DFT results

tantalum digermanide (0001) on top of copper (111) / r²SCAN+rVV10 / work of separation: 3.33 J/m² / shortest distance across: 2.48 Å / contact potential: -0.370 eV